Computed values

Task: estimate the DFT (LDA) result for NaMg<sub>2</sub>Bi<sub>2</sub> [C2/m].
Answer: volume per atom 27.8 Å3/atom

Q: What does DFT-PBEsol give for Ti<sub>9</sub>Ge<sub>4</sub>Si<sub>3</sub> [I-42m]?
A: The heat of formation is -0.74 eV/atom.

Task: estimate the a fit to the RPA's screening (on r2SCAN's bands) result for CaMg<sub>2</sub>P<sub>2</sub> [P6<sub>3</sub>/mmc].
Answer: inverse screening length 1.19 Å⁻¹

Q: What does phonons at Γ and the response to a field (r2SCAN) give for Li<sub>3</sub>Zr<sub>3</sub>TiNi<sub>4</sub>In<sub>3</sub>Pb [Cm] (temperature: 300, bands: hse06, carriers: holes, doping: 19)?
A: The ε<sub>static</sub> as supplied to AMSET is 32.5 and the ħω_po is 28 meV.

Q: What does r2SCAN+U give for delafossite AgFeO<sub>2</sub> [R-3m]?
A: The shear modulus G is 41 GPa and the Young's modulus (Y) is 112 GPa.

Task: estimate the DFT (r2SCAN) result for MgBe<sub>2</sub>O<sub>3</sub> [Pnma].
Answer: BTE-calculated LTC along the a axis at 300 K using r2SCAN 31.53 W/m·K, lattice thermal conductivity along the b axis at 300 K (BTE, r2SCAN) 34.46 W/m·K, c-axis lattice thermal conductivity at 300 K from the Boltzmann transport equation with r2SCAN 35.46 W/m·K, phonon mean-free-path at a normalised accumulated thermal conductivity of 0.5 at 300 K (Peierls–Boltzmann equation, r²SCAN) 112.8 nm, average lattice thermal conductivity κ<sub>L</sub> at 300 K without isotope scattering (Boltzmann transport equation, r2SCAN) 34.86 W/m·K and τ<sub>4ph</sub>⁻¹/τ<sub>tot</sub>⁻¹ for heat-carrying modes (r2SCAN-BTE, T = 300 K) 2.4 %

Q: What does DFT (r2SCAN) give for TlCu<sub>4</sub>TeSe<sub>2</sub> [P4/mmm]?
A: The B<sub>0</sub> is 50 GPa.

Q: What does r2SCAN+rVV10 give for K<sub>6</sub>LiCoTa<sub>4</sub>O<sub>12</sub>F<sub>6</sub> [P-3m1]?
A: The net magnetic moment μ is 0.00 Bohr magnetons per atom.

Q: What does r2SCAN+rVV10 give for CsBa<sub>2</sub>GaTe<sub>4</sub> [Pnma]?
A: The volume per atom is 38.9 Å3/atom.

Q: What does DFT (r2SCAN) give for Mg<sub>3</sub>InB<sub>4</sub> [P-6m2]?
A: The net magnetic moment μ is 0.00 Bohr magnetons per atom.

Q: What does DFT (r2SCAN) give for ordered ZnGa<sub>0.25</sub>Al<sub>1.75</sub> [P3m1]?
A: The r2SCAN square-wire resistivity ρ (w = 8 nm, T = 300 K) is 10.3 μΩ cm.

Q: What does DFT (r2SCAN) give for Nd3Th [R-3m]?
A: The r2SCAN logarithmically averaged phonon energy ħω_log is 7.4 meV, the clean-limit London penetration depth (r2SCAN) is 75 nm, the coherence length ξ of the defect-free superconductor calculated with the r2SCAN functional is 36 nm, the r2SCAN superconducting gap anisotropy on the Fermi surface is 17 % and the λ⟨ω²⟩ (r2SCAN) is 74 meV².

Task: estimate the strained cells' levels (r2SCAN, without spin-orbit coupling) result for TlCu<sub>3</sub>S<sub>2</sub> [Pbcn].
Answer: DP constant for holes 1.8 eV

Q: What does DFT (r2SCAN) give for Nb<sub>6</sub>C<sub>5</sub>N [C2/m]?
A: The D<sub>calc</sub> is 7.81 g/cm³, the E<sub>hull</sub> (compound itself excluded from the hull) is 22 meV atom⁻¹, the cohesion energy is 7.52 eV/atom and the electronic density of states at the Fermi level N(E<sub>F</sub>) is 0.36 per eV per atom.

Task: estimate the r2SCAN+rVV10 result for the MgIn<sub>2</sub>Se<sub>4</sub> (0001) surface [R-3m].
Answer: ionisation energy 5.58 eV

Q: What does hybrid DFT (HSE06) give for monoclinic GaRbSi7P2 [Pm, No. 6]?
A: The calculated minimum direct energy gap is 1.10 eV, the D<sub>calc</sub> is 2.90 g/cm³ and the E<sub>hull</sub> (compound itself excluded from the hull) is 34 meV atom⁻¹.

Q: What does a fit to the RPA's screening (on r2SCAN's bands) give for TlSb3S5 [P21/c]?
A: The inverse screening length is 1.21 Å⁻¹.

Q: What does r2SCAN+rVV10 give for Cs<sub>2</sub>BeGeTe<sub>4</sub> [Cc]?
A: The D<sub>calc</sub> is 4.80 g/cm³, the E<sub>hull</sub> (compound itself excluded from the hull) is 6 meV atom⁻¹ and the cohesion energy is 3.15 eV/atom.

Task: estimate the DFT (r2SCAN) result for Sr8LaHf3V6O27 [P-31m].
Answer: shear modulus G 101 GPa and Young's modulus (Y) 257 GPa

In the lab, BN (phase not stated) shows a linear thermal expansion coefficient of 1.2 10⁻⁶/K.
Q: What does r2SCAN, quasi-harmonic to first order give for BN [Amm2]?
A: The average linear CTE at 300 K (r2SCAN) is 0.6 10⁻⁶/K, the mean α<sub>L</sub> (r²SCAN, 300–1000 K) is 2.5 10⁻⁶/K, the average Grüneisen parameter at 300 K (r2SCAN) is 0.23 and the (∂P/∂T)_V at 300 K (r2SCAN) is 0.44 MPa/K.

Q: What does Boltzmann equation in r2SCAN give for Gd2Si2O7 [C2/m] (temperature: 300)?
A: The r2SCAN Boltzmann-equation mean phonon linewidth relative to frequency at 300 K is 2.10 % and the fraction of the phonon thermal conductivity carried by interband tunneling at 300 K (r2SCAN BTE) is 4.33 %.

Q: What does r2SCAN+rVV10 give for SrCN<sub>2</sub> [Pnnm]?
A: The shear modulus G is 21.6 GPa and the Young's modulus (Y) is 58 GPa.

Task: estimate the r2SCAN+U with independent particles and r2SCAN+U's gap, where absorption reaches 1 per μm result for monoclinic MoOsSr2O6 [P21/c, No. 14] (remark: by direct transitions alone, 0.35 eV above the indirect gap).
Answer: E(α = 1 μm⁻¹) 1.17 eV

Task: estimate the DFT (r2SCAN) result for Hf<sub>2</sub>TiSnC<sub>2</sub> [P6<sub>3</sub>/mmc].
Answer: volume per atom 14.9 Å3/atom

Q: What does r2SCAN+rVV10 give for AcTe2S [Cmcm]?
A: The heat of formation is -1.53 eV/atom.

Q: What does r2SCAN+rVV10 give for PdBi3 [Im-3]?
A: The heat of formation is -0.13 eV/atom.

Q: What does r2SCAN+rVV10 give for the MgPd<sub>3</sub>O<sub>7</sub> (0001) surface [R-3]?
A: The E<sub>surf</sub> is 0.45 J/m².

Q: What does DFT (r2SCAN) give for the Pb<sub>2</sub>FeRuO<sub>6</sub> (01-12) surface [R3] (remark: may be polar)?
A: The E<sub>surf</sub> is 0.84 J/m².

In the lab, GaSe (P-6m2) shows an electronic permittivity of 6.73 (ε, in the basal plane, infrared reflectivity).
Task: estimate the DFT (r2SCAN) result for GaSe [P-6m2].
Answer: electronic part of the relative permittivity at the r²SCAN level 7.20

Task: estimate the HSE06+D3 result for ZnBeTe2 [I-42d].
Answer: calculated minimum direct energy gap 2.72 eV, calculated fundamental gap including spin–orbit effects 2.36 eV, D<sub>calc</sub> 5.66 g/cm³ and E<sub>hull</sub> (compound itself excluded from the hull) 8 meV atom⁻¹

Q: What does DFT (r2SCAN) give for CuZnS2 [I-42d]?
A: The photon-energy span of the optically clear window above the lowest-lying plasmon mode is 0.18 eV, the bandwidth of hyperbolic dispersion is 0.00 eV, the CIELAB chroma is 29, the CIELAB lightness is 30, the CIELAB a* is 28 and the b* (yellowness/blueness) is -6.

Q: What does anisotropic Eliashberg theory in r2SCAN give for Ra<sub>4</sub>Pt<sub>5</sub>Cd [C2/m]?
A: The anisotropic Migdal–Eliashberg critical temperature T<sub>c</sub> calculated with r²SCAN is 0.0 K.